First-principles data

Compound, Symmetry, Method, Mean atomic volume [Å3/atom]
Al8 Co3 Pt2 Rh1, No. 8, PBEsol, 13.7
Ag1 Ga1 Mg2 S2 Se2, No. 42, r²SCAN, 23.7